tetragonal Li2CsTeI (space group I4mm) was studied in DFT (LDA), where its ΔEf equals -1.33 eV/atom.